Simulation summary

* VIrAl$_2$ [Fm$\bar{3}$m]: DFT (PBEsol) lattice constant a 6.044 Å, density 8.939 g/cm³, mean distance to the nearest neighbour 2.617 Å, shortest distance between two atoms 2.617 Å
* Ti$_2$TaNbC$_4$ [Pmmm], N$_\text{C}$ center (next to 2 Ta and 4 Ti), sublattice concentration 1/16: DFT (r2SCAN) lattice constant a 3.115 Å, lattice constant b 4.392 Å, lattice constant c 6.234 Å, mean distance from the doped site to its 6 nearest neighbours 2.226 Å, change in volume per atom -0.313 %
* Sr$_7$In$_3$O$_2$ [P2/m], Bi$_\text{In}$ center (next to 2 In and 10 Sr), sublattice concentration 1/6: DFT (r2SCAN) lattice constant a 5.189 Å, lattice constant b 5.190 Å, lattice constant c 13.13 Å, mean distance from the doped site to its 12 nearest neighbours 3.669 Å, change in volume per atom 0.676 %
* CuCdAlS$_3$ [Cm]: hybrid DFT (HSE06) lattice constant a 12.87 Å, lattice constant b 3.850 Å, lattice constant c 5.559 Å, density 3.991 g/cm³, mean distance to the nearest neighbour 2.304 Å, β of the conventional cell 115.4 °